Cu4 Pt1 Ta1 in F-43m, No. 216
functional: HISS
volume: 13 Å³/atom

Au1 Cd1 Cu1 Si1 Te4 in I-4, No. 82
functional: r2SCAN
volume: 29 Å³/atom